Computed values

We ran r2SCAN molecular dynamics on the recoil ejection of SiF from the surface of H-terminated Si0.5Ge0.5(100)-(2×1), one H per dimer atom, with F replacing H at 0.8 nm⁻² (single-trajectory result for a 8.598 eV outward normal recoil of the whole SiF group, 2 Si-Si and 1 Si-Ge bonds to the surface, Si 1.57 Å below the highest atom, 1.22 nm² cell at 0 K) and found that its rise of the SiF (at 8.8 fs) is 0.51 Å, its rise of the SiF (at 19.3 fs) is 1.06 Å, its rise of the SiF (at 29.8 fs) is 1.50 Å, its rise of the SiF (at 44.8 fs) is 2.05 Å, its rise of the SiF (at 59.8 fs) is 2.53 Å and its rise of the SiF (at 77.8 fs) is 3.04 Å. We ran RPBE//rev-vdW-DF2 on the reaction Co(CO)3(NO)* → Co(CO)2(NO)* + CO* on Si-terminated CoSi2(111) precovered with 3.6 CO per nm² (1.12 nm² cell) (remark: the reactant is unbound in this method, so this means little) and found that its activation barrier from the adsorbed reactant is 0.45 eV. We ran r2SCAN ΔSCF on r2SCAN+rVV10 geometries on a C atom (bonded to 3 H and C; C-C 1.52 Å) of intact adsorbed AlEt3 on HfO2(-111) (monoclinic, fluorinated, F coverage 18.3 nm⁻²) (surface concentration Γ = 0.76 nm⁻²) (remark: not checked against measurements; the surface is metastable, as it has a lower form; partly dissociated, with a bond stretched by over 18%; a bond of the surface opens) and found that its core-level C 1s binding-energy shift (relative to C bonded to 3 H and C in gaseous AlEt3) is 0.33 eV, its initial-state part of the C 1s shift (relative to C bonded to 3 H and C in gaseous AlEt3) is 1.51 eV and its final-state (screening) part of the C 1s shift (relative to C bonded to 3 H and C in gaseous AlEt3) is -1.18 eV. When the reaction HMe-amd* → Me-amd* + H* on Al-terminated Ni2Al3(10-11) (HMe-amd: N,N'-dimethylacetamidine, Me-amd: N,N'-dimethylacetamidinate) is calculated with r2SCAN+rVV10//rev-vdW-DF2 (remark: not checked against measurements), the reaction energy (each species adsorbed separately) is -0.55 eV. We ran r2SCAN+rVV10 on one H2 molecule in Y2Si2O7 (amorphous) (lowest-energy interstitial site of one cell, centre 2.57 Å from the nearest pristine host atom, shortest contact with the host H···O 2.24 Å) (remark: not checked against measurements; a learned potential made the glass) and found that its solution energy (from the free gas, negative if bound) is -0.10 eV and its zero-point correction to the solution energy is 0.12 eV. When a C atom (bonded to 2 H, C and Si) of intact adsorbed Si(nPr)(OMe)3 on uncovered (0001) face of ruthenium (surface concentration Γ = 0.63 nm⁻²) is calculated with r2SCAN on r2SCAN+rVV10 geometries, the Bader charge of C (ground state) is -0.71 e, the Bader charge of C (with the core hole, counting its charge) is -1.41 e and the adsorbate's gain of Bader electrons with the core hole (which overstates the charge transfer) is 0.37. When an O atom (bonded to 4 Zn at 1.96 to 2.03 Å) in a-GaZnO (Ga:Zn = 1:5) (melt-quench model no. 5, without defects) is calculated with r²SCAN (remark: such values missed their lab check; a learned potential made the glass), the quadrupole coupling C_Q of ¹⁷O is -1.71 MHz and the field-gradient asymmetry η is 0.22. We ran r2SCAN+rVV10 on the band of the bend of OH bonded to Si (mixed with the Si-O stretch of OH bonded to Si; motion of the slab's own bonds; 3 modes per cell) at the reacting site before the step O-H* + Hf(OiPr)4 → O-Hf(OiPr)3* + iPrOH on α-cristobalite SiO2(101) with 4.9 single silanols per nm² (1.6 nm² cell) (remark: such values missed their lab check in r2SCAN+rVV10) and found that its harmonic wavenumber of the band's lowest mode is 978 cm-1 and its harmonic wavenumber of the band's highest mode is 983 cm-1. We ran RPBE on Mn_Si substitutional defect at the coincidence-site interface of tetragonal-phase MoSi2(110) and Ta-terminated WC-structured TaN(0001) (interfacial solute density of one atom per 0.71 nm², 4:9 surface cells in coincidence at 0.1°, TaN side strained by 2.8% and 2.5%) (remark: not checked against measurements; an idealized interface, with no sites tried inside the TaN) and found that its segregation energy from a substitutional site in bulk MoSi2 (negative if bound) (most stable site) is -1.21 eV. We ran rev-vdW-DF2 on the reaction Ir(C2H4)2(acac)* → Ir(CH3C(O)CC(CH3)O)(C2H4)2* + H* on Ir(211) precovered with 2.2 Si per nm² (1.82 nm² cell, acac: acetylacetonate) (remark: this method missed its lab check on clean surfaces' barriers) and found that its energy of the transition state relative to the gas-phase reactant is -3.02 eV. We ran rev-vdW-DF2//r2SCAN+rVV10 on tetragonal SrTiO3(001) (TiO2 termination), clean at the outset, carrying 0.8 adsorbed HCl per nm² (A = 1.21 nm² per surface cell) and found that its shift of the vacuum level from the unmodified surface (against the potential deep in the slab) is 0.54 eV. We ran ωB97M-V//ωB97X-D3(BJ) on the product-side complex on the gas-phase ligand-exchange pathway from Mo(CH2CHCH2)4 + Si2H6 to MoH(CH2CHCH2)3 + CH2CHCH2SiH2SiH3 (spin multiplicity 1) (remark: not checked against measurements) and found that its enthalpy at 298 K relative to the separated reactants is -15.9 kJ/mol. We ran r2SCAN+rVV10 on the band of the bend of SiH bonded to three Si (2 modes per cell) at the reacting site after the step AsH3(g) → AsH2* + H* (at the two atoms of one dimer (bare Si and bare Si)) on clean Si0.75Ge0.25(001) with the 2×1 reconstruction (A_cell = 2.4 nm²) (remark: not checked against measurements; the product may have lower forms) and found that its infrared intensity (per cell, field normal to the surface) is 0.1 km/mol. When an O atom (neighbours Ga at 1.86 Å (which has 4 O), Zn at 1.99 Å (3 O), Zn at 2.13 Å (4 O), In at 2.20 Å (5 O); 2.46 Å from the defect) at an O vacancy holding one H (charge 0; as H on metal; the missing O was bonded to 2 In and 2 Zn; nearest metals Zn at 2.0 Å, In at 2.1 Å, In at 2.1 Å, Zn at 3.2 Å and Zn at 3.5 Å) in non-crystalline In–Ga–Zn oxide with [In]:[Ga]:[Zn] = 5:1:3 is calculated with LAK on r2SCAN geometries (remark: not checked against measurements; a learned potential made the glass; it may ionize in a larger cell; this form is never the stable one in HSE06), the isotropic ¹⁷O hyperfine coupling is -45.4 MHz, the principal ¹⁷O hyperfine value (smallest in size) is -37.1 MHz, the principal ¹⁷O hyperfine value (middle in size) is -37.4 MHz and the principal ¹⁷O hyperfine value (largest in size) is -61.6 MHz. When the band of the umbrella of SiH3 bonded to Si (one mode per cell) at the reacting site after the step Si2H6(g) → Si2H5* + H* (at two bonded surface atoms (bare Si and bare Ge)) on otherwise H-covered Si(110) (1.3 nm² cell) is calculated with GGA-PBEsol (remark: not checked against measurements; the product may have lower forms; rough, from few k-points), the infrared intensity (per cell, summed over both in-plane directions) is 290 km/mol. When the B_{Si}-C_{Si} complex in β-silicon carbide (energetically preferred configuration in each charge state) is calculated with r²SCAN (remark: the pair may not be bound; not checked against measurements), the lowest principal value of the elastic dipole (positive if it expands the crystal) (charge -1, Fermi level at the valence band top) is -22.5 eV, the middle principal value of the elastic dipole (positive if it expands the crystal) (charge -1, Fermi level at the valence band top) is -22.1 eV and the highest principal value of the elastic dipole (positive if it expands the crystal) (charge -1, Fermi level at the valence band top) is -21.9 eV. When the reaction Ru(tmm)(CO)3* → Ru(CO)3* + tmm* on Al-terminated RuAl(100) precovered with 5.0 C2H5 per nm² (1.61 nm² cell, tmm: trimethylenemethane) is calculated with harmonic transition-state theory on RPBE//rev-vdW-DF2 (remark: DFT didn't follow the whole path; may be too fast, as any rise to the separated fragments isn't counted), the log10 of the reaction probability per collision from the gas (300 °C, if the layer doesn't block it) is -43.5. We ran r2SCAN with half a core hole on an O atom (of a hydroxyl; neighbours Zn at 1.90 Å (which has 4 O), Zn at 1.95 Å (4 O), Zn at 2.03 Å (5 O); H at 1.032 Å; 1.03 Å from the defect) at interstitial H (charge +1; as a hydroxyl; nearest metals Zn at 2.3 Å, Zn at 2.4 Å, Zn at 2.5 Å, Ga at 2.6 Å and In at 2.9 Å) in amorphous InGaZnO4 (cooled at 3 K/ps) (1 eV broadening, energy scale calibrated to ZnO's measured peak) (remark: not checked against measurements; a learned potential made the glass; includes a lasting rearrangement of the glass) and found that its peak cross-section of the O K-edge absorption (1st of 3 peaks) is 1.01 Mb, its peak cross-section of the O K-edge absorption (2nd of 3 peaks) is 1.78 Mb and its peak cross-section of the O K-edge absorption (3rd of 3 peaks) is 0.53 Mb. We ran DD-PBE0 on HSE06 geometries on the Al_{Zr}-N_{O} complex in ordered Hf0.5Zr0.5O2 [Pc, No. 7] (polar orthorhombic phase, Hf and Zr in alternate (001) planes, charge +1, spin 1/2, on the O site with 1 Hf and 2 Zr at a mean 2.11 Å, about C1 symmetry, nucleus: O with 1 Al at 1.92 Å and 2 Hf at 2.06 to 2.13 Å, 2.68 Å from the atom with the most spin) and found that its isotropic ¹⁷O hyperfine coupling a is -4.95 MHz, its axial ¹⁷O hyperfine coupling b (A∥ = a + 2b) is -3.17 MHz, its quadrupole coupling eQVzz/h of ¹⁷O is 1.87 MHz and its net spin on the atom (in its Voronoi cell) is 0.018 electrons. We ran DD-PBE0 on a-In-Ga-Zn-O (In:Ga:Zn = 1:1:4) containing an H_i defect (156-atom supercell, sample 4, EF at the CBM, referenced to ½H2) (remark: a learned potential made the glass; the activation energy is too high, to judge by measurements) and found that its lowest formation energy plus long-range migration barrier (charge +1) is 0.62 eV. We ran GGA-PBEsol on a single quintuple layer of In2SSe2 in the α-In2Se3 type with S-In-Se-In-Se atomic sheets from the bottom (reversed polarity (4-fold metal at top), cell clamped to the polar one (4-fold metal at bottom)) (remark: not checked against measurements) and found that its valence band maximum relative to the vacuum above is -5.208 eV and its conduction band minimum relative to the vacuum above is -4.206 eV. We ran r2SCAN ΔSCF on a Ga atom (neighbours O at 1.83, 1.86 and 1.90 Å; H at 1.58 Å; nearest metal Ga at 3.10 Å; 1.58 Å from the defect) at an O vacancy holding two H (charge +2; as one H on metal and a hydroxyl; the missing O was bonded to 2 Ga and 2 Zn; nearest metals Ga at 1.7 Å, Ga at 2.3 Å, Zn at 2.4 Å, Zn at 2.5 Å and Ga at 3.5 Å) in amorphous Ga-Zn oxide (Ga:Zn = 2:1) (remark: not checked against measurements; a learned potential made the glass; without the cell's charged background, about 0.2 eV higher per unit of positive charge) and found that its core-level Ga 2p binding-energy shift (relative to its element's mean in the defect-free film) is 0.19 eV. We ran LAK on r2SCAN geometries on a Ga atom (bonded to 4 O; 2.43 Å from the defect) at interstitial H (charge +1; as a hydroxyl; nearest metals Zn at 2.2 Å, Zn at 2.4 Å, Ga at 2.4 Å, In at 2.7 Å and Zn at 2.8 Å) in non-crystalline In–Ga–Zn oxide with [In]:[Ga]:[Zn] = 1:3:6 (remark: such values missed their lab check; a learned potential made the glass) and found that its quadrupole coupling C_Q of ⁷¹Ga is 9.4 MHz. When the B_{Si}-Ti_{Hf} complex in hafnon (hafnium silicate) (charge 0, spin 1/2, about Cs symmetry, nucleus: B with 3 O at 1.40 Å, part of the defect, 2.27 Å from the atom with the most spin) is calculated with HSE (remark: a lower, rearranged state exists; in a test radical the isotropic part was over 25% off the all-electron value), the principal ¹¹B hyperfine value (smallest in size) is -1.80 MHz, the principal ¹¹B hyperfine value (middle in size) is -2.10 MHz, the principal ¹¹B hyperfine value (largest in size) is 2.87 MHz and the core-polarization part of the isotropic ¹¹B hyperfine coupling is 0.12 MHz. We ran harmonic transition-state theory on rev-vdW-DF2 on the reaction cyclo[C(CH3)(NCH3)N(CH3)SiH2]* → SiH2N(C(CH3)(NCH3))(CH3)* on Ni/Si-terminated NiSi(010) (axes b < a < c) (remark: this method missed its lab check on barriers; the barrier may be far too high, as the path may not begin at the reactant's lowest pose; the path may not begin at the reactant's pose) and found that its log10 of the backward rate constant in s⁻¹ (300 °C) is 2.1. We ran TASK on r2SCAN+rVV10 geometries on a ferroelectric o-phase (Pca21) Hf0.5Zr0.5O2 (001) layer between two grounded W (110) contacts (film of 8 cation layers, cation-ordered alloy, lattice-matched bcc W, sharp interfaces and one domain, cubic fluorite as the P = 0 reference, first metal plane of the top electrode made of Nb, P down, away from the top interface) (remark: not checked against measurements) and found that its out-of-plane electric field in the film (negative if it opposes the polarization) is 5.4 MV/cm. When gaseous B(iPr)Cl2 (name: dichloro(isopropyl)borane) is calculated with binary-encounter-Bethe (BEB) theory on Hartree-Fock orbitals with an ωB97M-V threshold (remark: this method missed its lab check), the peak total electron-impact ionization cross section is 15.5 Å². We ran ωB97M-V//r2SCAN+rVV10 on MoO2Cl2 on hydroxylated monoclinic ZrO2(001) with 7.5 bridging OH per nm² (adsorbed without dissociation, 0.93/nm²) (remark: not checked against measurements; partly dissociated, with a bond stretched by over 18%; distant slab atoms move, so it may depend on the cell's size) and found that its adsorption energy (negative if bound) is -2.16 eV. We ran r2SCAN molecular dynamics on the recoil ejection of Br from the surface of initially clean Cu(110) surface with Br at a coverage of 11.2 × 10¹⁴ cm⁻² (outward normal impulse on an outermost bromine atom bound to the surface via 2 copper neighbors, recoil energy 4.446 eV, one trajectory in a 0.72 nm² simulation cell at 0 K) and found that its gain in potential energy (at 16.46 fs) is 0.51 eV, its gain in potential energy (at 35.04 fs) is 1.42 eV, its gain in potential energy (at 56.96 fs) is 2.21 eV, its gain in potential energy (at 78.82 fs) is 2.72 eV, its gain in potential energy (at 110.67 fs) is 3.11 eV and its gain in potential energy (at 152.52 fs) is 3.29 eV. We ran PW6B95-D3(BJ)//ωB97X-D3(BJ) on the gas-phase abstraction MoH2(EtCp)2 + H → MoH2(cyclo[C(CH2CH2)CHCHCHCH])(EtCp) + H2 (remark: the same calculation in ωB97M-V missed its lab check on activation energies) and found that its activation enthalpy at 298 K (from separated reactants, doublet path) is 27.2 kJ/mol. We ran r2SCAN+rVV10 on rescaled rev-vdW-DF2 geometries on H in-diffusion at the Si/Ti-terminated C54-TiSi2(131) surface (axes a < b < c, the most weakly bound atom of an adsorbed layer of 9.5 H atoms/nm² (7 per cell), with the others left on the surface, from its most stable site on the surface to that up to 2.15 Å deep) (remark: not checked against measurements) and found that its overall barrier (without zero-point energy) is 0.94 eV. When an In atom (bonded to 6 O; 3.97 Å from the defect) at interstitial H (charge +1; as a hydroxyl; nearest metals In at 2.7 Å, In at 2.7 Å, In at 2.7 Å, In at 3.2 Å and In at 3.2 Å) in non-crystalline In–Ga–Zn oxide with [In]:[Ga]:[Zn] = 10:1:1 is calculated with HSE06 on r2SCAN geometries (remark: such values missed their lab check, which had only other elements; a learned potential made the glass; the structure isn't a minimum in HSE06), the quadrupole coupling C_Q of ¹¹⁵In is 228 MHz.